DFT-PBEsol predicts that ThIrIn (P-62m) has a calculated energy band gap of 0.00 eV.
r2SCAN+rVV10 gives monoclinic ordered Al$_{0.5}$Ga$_{1.5}$NSb (Cm, #8) a calculated energy band gap of 0.00 eV.
DFT-PBE predicts that cubic Cu$_2$NiSn intermetallic (Fm-3m, #225) has a unit-cell edge length a of 6.083 Å, a mass density of 8.984 g/cm3 and a mean nearest-neighbour (NN) spacing of 2.634 Å. Experiment gives it a = 5.92 Å (Cu2AlMn type (L21)).
PBE+D3(BJ) predicts that orthorhombic ordered Mg$_{0.25}$Hg$_{0.75}$S (Amm2, #38) has a volume of 25.0 Å³/atom.
DFT (r2SCAN) gives A15 V$_3$Ge (Pm-3n, #223) ((001) in-plane biaxial strain of -4.5%, no out-of-plane cell relaxation) a mean nearest-neighbour (NN) spacing of 2.324 Å, a shortest Ge–neighbor distance in the first coordination shell of 2.547 Å and a longest Ge bond length in the first coordination shell of 2.610 Å.
DFT-PBE predicts that tetragonal CoAg$_3$Cu$_2$ intermetallic (P4mm, #99) (under 4.5 GPa) has a calculated energy band gap of 0.00 eV.
HSE03 gives Mg3CdZn2O6 (P3m1) a calculated energy band gap of 2.06 eV.
DFT (r2SCAN) gives Sr2Mn2Ni5F18 (P-1) a largest atomic spin magnetic moment of 4.610 Bohr magnetons.